Compound  System  Functional  Remark  Result
(CH3)2NNH2 adsorbed on Ru(0001) precovered with 1.3 dmpd per nm²  1.59 nm² cell, dmpd: 2,4-dimethylpentadienyl  optB88-vdW//rev-vdW-DF2  the same calculation in rev-vdW-DF2 missed its lab check on clean surfaces  adsorption energy (negative if bound) -1.59 eV
EtSH adsorbed on Ge(111), with one Cl on each top Ge atom  molecular adsorbate, areal density 0.80 nm⁻²  RPBE-D3//r2SCAN+rVV10  not checked against measurements  adsorption energy (negative if bound) -0.26 eV
HI adsorbed on Mo(110) precovered with 2.9 (CH3)3CN per nm²  1.75 nm² cell  r2SCAN+rVV10//rev-vdW-DF2  the same calculation in rev-vdW-DF2 missed its lab check on clean surfaces  adsorption energy (negative if bound) -0.77 eV
pyrrole adsorbed on bare monoclinic ZrO2(-111)  molecular adsorbate, areal density 0.75 nm⁻²  r2SCAN+rVV10  -  adsorption energy (negative if bound) -1.28 eV
CH3 on the Co/Si-terminated (100) surface of CoSi at an initial PF3 coverage of 4.3 nm⁻²  surface cell area 1.17 nm²  r2SCAN+rVV10//rev-vdW-DF2  the same calculation in rev-vdW-DF2 missed its lab check on clean surfaces; the slab's lower magnetic state isn't used  adsorption energy (negative if bound) -2.35 eV; change in adsorption energy from the clean surface (positive if weaker) -0.08 eV
atomic Cl adsorbed on Si-terminated Mo3Si(110) precovered with 4.4 Cl per nm²  1.35 nm² cell  RPBE//rev-vdW-DF2  the same calculation in rev-vdW-DF2 missed its lab check on clean surfaces  adsorption energy (negative if bound) -2.81 eV; change in adsorption energy from the clean surface (positive if weaker) 0.07 eV
C2H6 on hydroxylated wurtzite-phase ZnO(0001) carrying 5.6 μ-OH groups per nm²  molecular adsorbate, areal density 0.92 nm⁻²  rev-vdW-DF2//r2SCAN+rVV10  not checked against measurements; the slab has an unscreened polarization field  adsorption energy (negative if bound) -0.24 eV
ZrCl4 on unpassivated Si(111) (2×2) with adatoms and rest atoms  molecular adsorbate, areal density 0.65 nm⁻²  r2SCAN+rVV10  this method missed its lab check; partly dissociated, with a bond stretched by over 18%; at best metastable, as a reacted form is lower in r2SCAN+rVV10  adsorption energy (negative if bound) -1.32 eV
atomic F adsorbate/Pt(111) system  -  rev-vdW-DF2  this method missed its lab check  adsorption energy (negative if bound) -3.12 eV; formation energy (against HF(g) and H2(g)) 0.77 eV
CH3* on Al-terminated θ-CuAl2(001) with 3.3 dmap/nm²  1.83 nm² cell, dmap: 1-dimethylamino-2-propoxide  RPBE//rev-vdW-DF2  the same calculation in rev-vdW-DF2 missed its lab check on clean surfaces  adsorption energy (negative if bound) -2.21 eV
RhH(CO)4 on the (111) surface of rhodium precovered with 6.0 NH species per nm²  surface cell area 1.01 nm²  r2SCAN+rVV10//rev-vdW-DF2  the same calculation in rev-vdW-DF2 missed its lab check on clean surfaces; a bond is so stretched that an adsorbate may be little more than its pieces; the layer rearranges into a higher form than its reference, and a lower one may exist; an adsorbed state may be short-lived; it may split as it lands; the slab's lower magnetic state isn't used  adsorption energy (negative if bound) -3.58 eV; change in adsorption energy from the clean surface (positive if weaker) 0.82 eV
C2H6 adsorbed on hydroxylated monoclinic HfO2(001), with 7.6 bridging OH per nm²  coverage 0.95 per nm², intact  r2SCAN+rVV10  not checked against measurements  adsorption energy (negative if bound) -0.34 eV
W(NtBu)2(NMe2)2 adsorbed on bare Ta(110)  molecular adsorbate, areal density 0.81 nm⁻²  r2SCAN+rVV10  this method missed its lab check; at best metastable, as a reacted form is lower in r2SCAN+rVV10  adsorption energy (negative if bound) -5.20 eV
OH on the As-dimer-terminated GaAs(100)-(2×2) surface with one H on each dimer  molecular adsorbate, areal density 0.78 nm⁻²  rev-vdW-DF2//r2SCAN+rVV10  not checked against measurements; at best metastable, as a reacted form is lower in r2SCAN+rVV10; a bond of the surface opens  adsorption energy (negative if bound) -2.51 eV
SiH2I2 adsorbed on the Si-terminated TaSi2(10-12) surface pre-covered by 7.9 Br nm⁻²  surface cell area 1.53 nm²  rev-vdW-DF2  this method missed its lab check on clean surfaces; the surface itself rearranges; an adsorbed state may be short-lived; it may split as it lands; the layer has a lower arrangement that the search missed; may include a further rebuilding of the surface  adsorption energy (negative if bound) -0.44 eV
SiH2(NEt2)2 adsorbed on bare β-Si3N4(0001)  molecular adsorbate, areal density 0.67 nm⁻²  RPBE-D3//r2SCAN+rVV10  not checked against measurements; partly dissociated, with a bond stretched by over 18%; the surface is metastable, as it has a lower form; at best metastable, as a reacted form is lower in r2SCAN+rVV10  adsorption energy (negative if bound) -3.96 eV